{"formula": "amorphous SiOC (9 at.% C, no H, modeled as Si42C10O64)", "case": "reaction Si-O + HF → Si-F + H-O of one molecule with one Si-O bond, single typical site: bond length 1.6 Å, Si under attack with 3 O and 1 C neighbors, departing O with 2 Si neighbors and a bond angle of 131°", "xc": "r2SCAN+rVV10", "remark": "this method missed its lab check on reaction energies; the glass is a bond-switching model; the attacked bond doesn't fully break", "free energy of reaction (each gas at 1 bar, 25 °C) [eV]": 1.07, "free energy of reaction (each gas at 1 bar, 400 °C) [eV]": 1.67, "free energy of reaction (each gas at 1 bar, 900 °C) [eV]": 2.45}
{"formula": "dissociation of gas-phase GaCl3(C2H4) on electron capture into neutral Cl and a loose fragment complex of overall formula GaCl2(C2H4)⁻", "xc": "r2SCAN-D4//ωB97X-D3(BJ)", "remark": "not checked against measurements", "thermochemical threshold energy at 0 K [eV]": 1.46}
{"formula": "a-Al2O3 (F coverage: 7.2 nm⁻²)", "case": "reaction MoO2Cl2 → MoO2Cl* + Cl* at a full inhibitor layer of aniline (bound by aniline → aniline*; 0.9 per nm²), slab cell with a surface area of 1.11 nm²", "xc": "ωB97M-V//r2SCAN+rVV10", "remark": "not checked against measurements; in the adsorbed product the ligand only bridges to the surface; one patch of a glass that a learned potential made; the slab has a lower form", "reaction energy (from the separated reactants to the adsorbed products) [eV]": -0.73}
{"formula": "amorphous GaZnO_x (Ga/Zn = 5/1)", "case": "O atom (neighbours Ga at 1.84 Å (which has 4 O), Ga at 1.85 Å (3 O), Zn at 2.08 Å (4 O); 2.9 Å from the defect) at an O vacancy (charge +1; the missing O was bonded to 2 Ga and 1 Zn; nearest metals Ga at 1.9 Å, Ga at 2.0 Å, Zn at 2.5 Å, Ga at 3.0 Å and Ga at 3.2 Å)", "xc": "LAK on r2SCAN geometries", "remark": "a learned potential made the glass; this form is never the stable one in HSE06", "net s spin on the atom (in its PAW sphere) [electrons]": 0.009, "net p spin on the atom (in its PAW sphere) [electrons]": 0.101}
{"formula": "AlN", "case": "Pt in an interstitial position", "xc": "r2SCAN with HSE06 band edges", "remark": "a lower state may be missing; a further charge may be stable", "highest stable charge [e]": 4, "lowest stable charge [e]": -2}
{"formula": "NiAl(110) with a terrace Br coverage of 1.1 nm⁻²", "case": "etch step *AlBr + *Br → AlBr2(g) (the Al is an adatom, and takes Br from the terrace), A = 0.92 nm² per surface cell", "xc": "r2SCAN+rVV10", "remark": "not checked against measurements", "reaction energy (to the adsorbed products, before desorption) [eV]": -0.11}
{"formula": "Mo", "sg": "Im-3m", "case": "vacancy-trapped oxygen, equilibrium vacancies, 1 bar O2, compound formation excluded", "xc": "r2SCAN+rVV10 on rescaled r2SCAN geometries", "remark": "not checked against measurements", "log10 of the solubility in O atoms per host atom (100 °C)": -5.7, "log10 of the solubility in O atoms per host atom (400 °C)": -4.8, "log10 of the solubility in O atoms per host atom (800 °C)": -4.4}
{"formula": "V_O with added N near the a-HfO2/a-In3GaZn2O8 interface", "case": "d_int = 0.1 Å (in a-HfO2, from interface #1)", "xc": "HSE", "remark": "one site in one model; this method missed its lab check", "isotropic N-14 hyperfine coupling of the atom with the most spin (charge state +2) [MHz]": 33.6}
{"formula": "non-crystalline In–Ga–Zn oxide with [In]:[Ga]:[Zn] = 1:2:1", "case": "O atom (bonded to 1 In and 2 Ga; 3.59 Å from the defect) at interstitial H (charge +1; as a hydroxyl; nearest metals Zn at 2.4 Å, Ga at 2.4 Å, In at 2.4 Å, Ga at 2.8 Å and In at 2.8 Å)", "xc": "HSE06 on r2SCAN geometries", "remark": "such values missed their lab check; a learned potential made the glass", "quadrupole coupling C_Q of ¹⁷O [MHz]": 6.58}
{"formula": "the reaction CHCHCC* → CHCC* + CH* on Cu(111)", "xc": "r2SCAN+rVV10//rev-vdW-DF2", "remark": "the same calculation in rev-vdW-DF2 missed its lab check", "activation barrier from the adsorbed reactant [eV]": 1.92}
{"formula": "slab model of the orthorhombic Pca21 ZrO2 (010) surface (free-standing, 4 cation layers)", "case": "bare slab, polar direction along c", "xc": "one-shot HSE06 on r2SCAN+rVV10 orbitals and geometries", "remark": "this method missed its lab check; the k-mesh can miss a band edge", "ionisation energy (from the bulk band edge, mean of both faces) [eV]": 8.38}
{"formula": "non-crystalline In–Ga–Zn oxide with [In]:[Ga]:[Zn] = 3:1:2", "case": "O atom (neighbours Zn at 1.79 Å (which has 3 O), In at 2.06 Å (5 O), In at 2.06 Å (5 O); 3.19 Å from the defect) at an O vacancy (charge +2; the missing O was bonded to 2 In, 1 Ga and 1 Zn; nearest metals In at 2.1 Å, In at 2.3 Å, Ga at 2.4 Å, Zn at 2.9 Å and Ga at 3.3 Å), 1 eV smearing, energy calibration from the experimental ZnO peak position", "xc": "r2SCAN with half a core hole", "remark": "not checked against measurements; a learned potential made the glass; includes a lasting rearrangement of the glass", "peak cross-section of the O K-edge absorption (1st of 3 peaks) [Mb]": 0.98, "peak cross-section of the O K-edge absorption (2nd of 3 peaks) [Mb]": 0.99, "peak cross-section of the O K-edge absorption (3rd of 3 peaks) [Mb]": 0.87}